* gas-phase dissociation tBuBr⁺ (in loosely held pieces) → CH3CBr(CH2)CH3⁺ (rearranged) + H, parent molecule: tert-butyl bromide: ωB97M-V//ωB97X-D3(BJ) (remark: not checked against measurements) dissociation energy at 0 K 1.68 eV
* bare Mo(110) surface, reaction Mo(CO)6 → Mo(CO)6* (between the inhibitors) at a full inhibitor layer of trimethylamine (bound by NMe3 → C3H8N* + ½ H2; 3.3 per nm²), 1.54 nm² cell: r²SCAN+rVV10 (remark: not checked against measurements) reaction energy (from the separated reactants to the adsorbed products) -2.49 eV
* gaseous IrF2⁻, anion of: iridium difluoride: ωB97M-V//ωB97X-D3(BJ) ground-state spin multiplicity 3
* c-Si, S_Si-Niᵢ associate, net spin 1 μB at charge +1 and 0 μB at charge 0, in a metastable form at charge +1: DFT (r2SCAN) (remark: it has rearranged away from the named sites) mass-weighted displacement ΔQ between the charge states (+1/0) 2.62 amu^½ Å, largest displacement of an atom between the charge states (+1/0) 0.22 Å
* gaseous GaMeF2, name: difluoro(methyl)gallium: binary-encounter-Bethe (BEB) theory on Hartree-Fock orbitals with an ωB97M-V threshold (remark: not checked against measurements) peak total electron-impact ionization cross section 7.05 Å², electron energy at the peak of the ionization cross section 103 eV
* bare Ge(100) p(2×2) surface with tilted dimers, surface Ge atom (bonded to 3 Ge, and to Cl of the adsorbate; 0.5 Å below the adsorbate-free surface's top heavy atom) beside reacted HCl (split into Cl (on Ge) and H (on Ge)), coverage 0.78 per nm²: r²SCAN on r²SCAN+rVV10 geometries (remark: other products may be lower) Bader charge of Ge (ground state) 0.44 e, Bader charge of Ge (with the core hole, counting its charge) 0.19 e
* reaction IrCp(CO)2* → Ir(CO)2* + (Cp)* on Ir(211): RPBE//rev-vdW-DF2 (remark: a pose with a barely broken bond is lower; the barrier may be too low, as DFT didn't follow the whole path; it probably has a faster way to split; an earlier saddle may be higher; the top lies below the separated reactants or products) activation barrier from the adsorbed reactant -0.19 eV
* wurtzite GaN in P63mc, Ni on Ga's site, in its lowest form at each charge: hybrid DFT (HSE06) (remark: not checked against measurements) relaxation volume (charge 0) -0.7 Å³, slope of the formation energy with tensile biaxial strain in the (001) plane (charge 0) 15 meV/%, slope of the formation energy with tensile strain under uniaxial stress along [100] (charge 0) 5 meV/%